Task: estimate the r2SCAN+SOC result for YIrGe(110) surface [No. 62] (film thickness 3.6 Å).
Answer: workfunction 3.60 eV

Task: estimate the DFT-PBEsol result for Sc3PdO(110) surface [No. 63] (film thickness 12.7 Å).
Answer: workfunction 3.28 eV

Task: estimate the hybrid DFT (HSE06) result for a (110)-oriented slab of MnRhTe (~11 Å thick, indexed on the ordered crystal's axes).
Answer: workfunction 4.52 eV

Task: estimate the DFT (r2SCAN) result for SrCaInN(110) surface [No. 63] (film thickness 10.6 Å).
Answer: workfunction 2.58 eV

Q: What does DFT-PBEsol give for MgPtPd4(100) surface [No. 65] (film thickness 5.9 Å)?
A: The workfunction is 4.89 eV.

Q: What does WC give for Fe2Al3(001) surface [No. 139] (film thickness 14.2 Å)?
A: The workfunction is 3.08 eV.

Task: estimate the DFT (r2SCAN) result for the (110) surface of ZrTi2Ru3 [P4/mmm] (8.8 Å film).
Answer: workfunction 4.45 eV

Q: What does DFT-PBEsol give for a (001) film of Ag4Cu (about 11 Å thick ({103} on the underlying tetragonal axes), with Au for the outermost Ag)?
A: The workfunction is 4.95 eV.

Task: estimate the rev-vdW-DF2 result for a two-dimensional crystal of ZrSnS3Se [No. 8] (1-layer slab) (remark: doubtful).
Answer: workfunction 6.37 eV

Task: estimate the DFT (r2SCAN) result for Ru2RhCo3(11-20) surface [No. 156] (film thickness 7.9 Å) (remark: doubtful).
Answer: workfunction 4.44 eV

Task: estimate the DFT (r2SCAN) result for ThPt2B2C(100) surface [No. 139] (film thickness 3.8 Å).
Answer: workfunction 4.37 eV

Q: What does HSEsol give for a (110)-oriented slab of TiNiCuAl (thickness: approx. 8 Å)?
A: The workfunction is 4.42 eV.

Task: estimate the r2SCAN+D3(BJ) result for a two-dimensional crystal of InBi2Se4 [No. 166] (1-layer slab).
Answer: workfunction 4.88 eV

Q: What does DFT-PBEsol give for the (010) surface of Ca3YHf2As6 [C2/m] (11.9 Å film)?
A: The workfunction is 4.55 eV.

Task: estimate the DFT (LDA) result for CaTiIr2Ge(100) surface [No. 119] (film thickness 6.0 Å).
Answer: workfunction 4.06 eV

Q: What does hybrid DFT (HSE06) give for URuB4(010) surface [No. 65] (film thickness 14.0 Å)?
A: The workfunction is 3.29 eV.

Task: estimate the rVV10 result for ordered PtGe0.5Sn0.5(100) surface [No. 59] (film thickness 7.9 Å).
Answer: workfunction 4.80 eV

Q: What does DFT (r2SCAN) give for CaMg2Y3(110) surface [No. 123] (film thickness 5.3 Å)?
A: The workfunction is 3.25 eV.

Task: estimate the DFT-PBEsol result for the (100) surface of TaSi2C3 [I-4m2] (6.3 Å film).
Answer: workfunction 4.30 eV

Task: estimate the DFT-PBEsol result for BaPtPdAl2(110) surface [No. 67] (film thickness 8.9 Å).
Answer: workfunction 3.36 eV

Q: What does DFT (r2SCAN) give for Au3CuIn(100) surface [No. 59] (film thickness 8.3 Å)?
A: The workfunction is 4.53 eV.

Task: estimate the DFT-PBEsol result for a (100) film of YRh2Ga2 (about 8 Å thick (on the ordered crystal's own axes)).
Answer: workfunction 4.05 eV

Task: estimate the DFT (r2SCAN) result for a (100)-oriented slab of Au3SbBi2 (thickness ≈ 14 Å, indexed as {11-20} in the underlying hexagonal cell, Sn substituted for the outermost Bi).
Answer: workfunction 4.29 eV

Q: What does DFT-PBEsol give for TaNb2Mo5(100) surface [No. 139] (film thickness 9.0 Å)?
A: The workfunction is 4.55 eV.

Task: estimate the DFT-PBEsol result for the (110) surface of Zr3InC [C2/m] (8.4 Å film).
Answer: workfunction 3.48 eV

Q: What does DFT-PBEsol give for MgHfZrPd(110) surface [No. 99] (film thickness 13.8 Å)?
A: The workfunction is 3.92 eV.

Q: What does DFT-PBEsol give for Ta2VC2(11-20) surface [No. 166] (film thickness 7.7 Å)?
A: The workfunction is 3.70 eV.

Q: What does OFR2 give for the (100) surface of PdAu2In [I-4m2] (10.3 Å film)?
A: The workfunction is 4.60 eV.

Task: estimate the r2SCAN+rVV10 result for TiV3(100) surface [No. 129] (film thickness 8.9 Å).
Answer: workfunction 3.65 eV

Q: What does HISS give for LaRhNiGa2(100) surface [No. 129] (film thickness 4.3 Å)?
A: The workfunction is 2.63 eV.

Q: What does hybrid DFT (HSE06) give for BaRh2Ge2(101) surface [No. 139] (film thickness 11.8 Å)?
A: The workfunction is 4.00 eV.

Q: What does optB86b-vdW give for TiCu2(10-10) surface [No. 191] (film thickness 14.5 Å)?
A: The workfunction is 4.91 eV.